Simulation summary

We ran HSE06 on a F-on-O substitution adjacent to a Sn-on-Hf substitution in monoclinic hafnia in P21/c, #14 and found that its binding energy (positive if they attract) (F_O(+1) + Sn_Hf(0) → F_O–Sn_Hf(+1)) is 0.09 eV and its binding energy (positive if they attract) (F_O(+1) + Sn_Hf(-2) → F_O–Sn_Hf(-1)) is 0.88 eV.